DFT results

With r2SCAN+rVV10, we obtain for Y6AlBi2 (P-62m) a mean Bader basin volume (Y) of 21.5 Å³, a mean Bader basin volume (Al) of 40.6 Å³ and a mean Bader basin volume (Bi) of 45.8 Å³.
Calculations on NaPuWO4(SeO4) (I-4) with r2SCAN+U yield an electrons per atom (filled shells, Se 4p) of 1.4, a band centre from the valence band top (filled shells, Se 4p) of -8.05 eV, an electrons per atom (filled shells, O 2p) of 4.8 and a band centre from the valence band top (filled shells, O 2p) of -4.49 eV.
Calculations on linarite (PbCu(SO4)(OH)2) with r2SCAN+rVV10 yield a calculated band gap of 1.43 eV.
Calculations on Nb4BBi2 (I4/m) with DFT-r2SCAN (remark: metallic, and in good metals electrons carry most of the heat) yield a bulk over shear modulus of 1.61, a longitudinal sound speed of 4.53 km/s, a transverse sound speed of 2.65 km/s, a mean sound speed of 2.93 km/s, a Debye temperature of 327 K and a minimum lattice thermal conductivity of 0.76 W/(m K).